DFT results

WC-type molybdenum monocarbide, Mo-site Lu (Lu_Mo), substituted fraction x = 1/18
functional: PBEsol
density of states within about 0.4 eV of the Fermi level: 0.344 states/eV per atom

IrAl3 (P6_3/mmc), Ir-site Ga (Ga_Ir), Ga doping level: 5.56%
functional: HSE06
density of states within about 0.4 eV of the Fermi level: 0.157 states/eV per atom

TiPt3Te8 (P-3m1), Pt-site Sb (Sb_Pt) (site 1 of 2), substituted fraction x = 1/12
functional: HSE06+D3(BJ)
density of states within about 0.4 eV of the Fermi level: 0.311 states/eV per atom

Ag3BiTe4 (C2/m), Sb substituting for Te (next to 4 Ag and 2 Bi), 1 in 12
functional: r²SCAN
density of states within about 0.4 eV of the Fermi level: 0.419 states/eV per atom